Simulation summary

Task: estimate the PBEsol result for trigonal ordered Hg0.375Zn0.625S0.625Se0.375 [#156].
Answer: formation energy per atom -0.50 eV/atom